First-principles data

Within PBE, silver cadmium telluride (AgCd4Te5) (space group No. 44) is found to have a magnetic moment of 0.00 μB/atom. niobium oxide dichloride (space group No. 12) was studied in r2SCAN+rVV10, where its density equals 3.73 g/cm³, its energy above competing phases equals -35 meV/atom and its cohesive energy equals 5.19 eV/atom.